Calculated properties

Task: estimate the r²SCAN result for the (113) facet of SrCa(O2)2 (space group P4/mmm) (remark: perhaps lowered by a distortion).
Answer: specific surface energy 0.7 J m-2

Task: estimate the r²SCAN result for the (111) facet of Rb2BeSiO4 (space group F-43m) (remark: may be polar).
Answer: specific surface energy 0.6 J m-2

Q: What does r²SCAN give for the (11-20) facet of copper zinc scandium oxide (CuZn2ScO4) (space group P-3m1)?
A: The specific surface energy is 1.2 J m-2.

Task: estimate the r²SCAN result for the (111) facet of scandium nickel germanide (ScNi4Ge) (space group F-43m) (no spin).
Answer: specific surface energy 1.6 J m-2

Task: estimate the r²SCAN result for the (10-14) surface of BeO (space group R3m).
Answer: specific surface energy 1.9 J m-2

Task: estimate the r2SCAN+rVV10 result for the (10-10) surface of BaPt (space group P63/mmc).
Answer: specific surface energy 0.7 J m-2

Task: estimate the r²SCAN result for the (101) facet of Ba31CaTi7SiN32 (space group P1) (remark: may be polar).
Answer: specific surface energy 0.7 J m-2

Q: What does r²SCAN give for the (110) facet of copper zinc indium sulfide (CuZn14InS16) (space group I-42m)?
A: The specific surface energy is 0.5 J m-2.

Task: estimate the r²SCAN result for the (0001) facet of hafnium gallium bismuth nitride (Hf4GaBi2N2) (space group P6_3/mmc).
Answer: specific surface energy 0.1 J m-2

Task: estimate the r²SCAN result for the (301) facet of AgInSiS4 (space group I-4).
Answer: specific surface energy 0.5 J m-2

As measured, SiO2 (phase not stated) has a mean surface energy of 0.2577 J/m² (powder, filler surface in air, sum of dispersion and polar components, gravimetric wetting measurement).
Task: estimate the r²SCAN result for the (310) facet of silica (space group I-42d) (remark: may be polar).
Answer: specific surface energy 1.6 J m-2

Q: What does r2SCAN+rVV10 give for the (0001) facet of intermetallic OsIr2 (space group P3_112)?
A: The specific surface energy is 3.2 J m-2.

Q: What does r²SCAN give for the (111) surface of TaCoB (space group Pnma)?
A: The specific surface energy is 3.4 J m-2.

Task: estimate the r²SCAN result for the (041) facet of intermetallic ZrIrGa2 (space group Cmcm).
Answer: specific surface energy 1.7 J m-2

Q: What does r2SCAN+rVV10 give for the (110) facet of RuTeSe (space group P2_13)?
A: The specific surface energy is 1.5 J m-2.

Task: estimate the r²SCAN result for the (011) facet of tungsten phosphide (WP3) (space group Pnma).
Answer: specific surface energy 1.2 J m-2